Crystal; Symmetry; Functional; Result
Pd3BBi; Pm-3m; DFT-r2SCAN; E_form -0.16 eV/atom
potassium neodymium actinium telluride (K3Nd2AcTe6); C2/m; r2SCAN+rVV10; valence-band separation Ev1 − Ev2 0.00 eV
manganese germanide (MnGe2); I4/mcm; DFT-r2SCAN; electronic density of states at the Fermi level N(EF) 0.46 per eV per atom
RbPb2MoF8; P2/m; r2SCAN+U; "per-atom electron population of the occupied Rb(4p) states 6.0; barycentre of the filled part of the Rb 4p band referenced to the valence band edge Ev -8.76 eV; per-atom electron population of the occupied Pb(6s) states 1.9; barycentre of the filled part of the Pb 6s band referenced to the valence band edge Ev -5.72 eV; per-atom electron population of the occupied Pb(6p) states 0.7; barycentre of the filled part of the Pb 6p band referenced to the valence band edge Ev -4.41 eV"
C6H4CdN6O8Pb2; C2/c; r2SCAN+rVV10; E_form -0.86 eV/atom
intermetallic CePdIn5; P4/mmm; DFT-r2SCAN; "minimum Pd–In interatomic distance 2.80 angstrom; dNN(In–In) 3.00 angstrom; minimum Ce–In interatomic distance 3.27 angstrom"
CsVOF3; Pbam; DFT-HSE06; theoretical smallest valence-to-conduction band separation at the same k-point 4.34 eV
holmium copper arsenide (HoCuAs2); P4/nmm; DFT-r2SCAN; "average Bader volume of Ho 15.6 Å³; average Bader volume of Cu 12.8 Å³; average Bader volume of As 22.6 Å³"
intermetallic Ca4MgGa3; P4/mmm; DFT-r2SCAN; "plasma energy 4.88 eV; root-mean-square Fermi velocity 6.85 ×10⁵ m/s; product of electrical resistivity ρ and carrier mean free path λ 15.1 ×10⁻¹⁶ Ω m²; minimum plasma frequency 4.81 eV; highest plasma frequency ωp in any direction 5.02 eV; product of bulk resistivity and mean free path (ρ0λ) along the optimal axis 14.8 ×10⁻¹⁶ Ω m²"
silver gold chloride (AgAuCl6); C2/m; r2SCAN+rVV10 shifted to the HSE06 gap; "n(0) 2.23; ε∞ 4.97; refractive index at 589 nm 2.63; zero-frequency electronic birefringence Δn(0) 0.543; birefringence at 589 nm 1.212; photon energy hν at the 1 per micron onset of direct absorption 2.42 eV"
Tm3Ir; Pnma; DFT-r2SCAN; "mean Bader effective charge QB of Tm 1.01 e; mean Bader effective charge QB of Ir -3.02 e"
intermetallic SrAg5Sn2; Immm; DFT-r2SCAN; "bare conduction-electron plasma energy Ep 4.98 eV; minimum Drude plasma frequency over polarization directions 4.71 eV; lowest plasmon energy ħω_pl 7.95 eV; localized surface plasmon resonance quality factor −ε1/ε2 at 633 nm 0.52; fraction of incident sunlight absorbed by an opaque specimen 36 %; visible light transmittance of a 10 nm film 35 %"
zirconium vanadium oxide (ZrVO4); Cmmm; r2SCAN+U; average spin moment ms per V site including the moments it induces 1 μB
body-centered cubic Th; -; DFT-r2SCAN; "CIELAB lightness L* 90; a* (CIELAB colour) -2; CIE 1976 b* coordinate 0.00; CIELAB chroma C* 2"
intermetallic MgTi2Rh3; P4/mmm; DFT-r2SCAN; "mean Bader effective charge QB of Mg 1.58 e; mean Bader effective charge QB of Ti 1.50 e; mean Bader effective charge QB of Rh -1.53 e"
Sc2HfRh3; Cmmm; DFT-r2SCAN; "imaginary part of the interband dielectric function at 3 eV 7.1; imaginary part of the interband dielectric function at 5 eV 14"
Rh5Zn3; Cmmm; DFT-r2SCAN; "average Bader volume of Rh 15.4 Å³; average Bader volume of Zn 10.4 Å³"
TlAlSiO4; Pnma; DFT-r2SCAN; "energy above the ground-state hull 0.0 meV per atom; cohesion energy 5.81 eV/atom; ρ 5.10 g/cm³; ΔHf (incl. SOC) -2.686 eV/atom"
CuGaCrO4; P4122; DFT-HSE06; theoretical band gap 2.36 eV
MnRh5Zn2; I4/mmm; DFT-r2SCAN; "per-atom electron population of the occupied Mn(3d) states 5.5; DOS-weighted average of E − EF over occupied Mn 3d states -2.79 eV; per-atom electron population of the occupied Rh(4d) states 8.4; DOS-weighted average of E − EF over occupied Rh 4d states -2.56 eV; per-atom electron population of the occupied Zn(3d) states 10; DOS-weighted average of E − EF over occupied Zn 3d states -7.09 eV"
titanium indium aluminum nitride (Ti4InAlN2); P-6m2; DFT-r2SCAN; bulk modulus 160 GPa
VO(AsO4); P2_1/c; r2SCAN + spin-orbit coupling; "VB spin splitting 0.00 meV; linear-in-k valence-band spin-splitting parameter 0.00 eV Å; conduction band spin-splitting energy 0.00 meV; spin-splitting coefficient αCB 0.00 eV Å"
potassium strontium cadmium fluoride (K2SrCdF6); P2_1/c; DFT-r2SCAN; electron effective mass 0.59 m₀
intermetallic Zr6CuAl; I4/mmm; DFT-r2SCAN; "per-atom electron population of the occupied Zr(4d) states 3.1; DOS-weighted average of E − EF over occupied Zr 4d states -1.53 eV; per-atom electron population of the occupied Cu(3d) states 9.7; DOS-weighted average of E − EF over occupied Cu 3d states -3.14 eV; per-atom electron population of the occupied Al(3p) states 2.5; DOS-weighted average of E − EF over occupied Al 3p states -2.40 eV"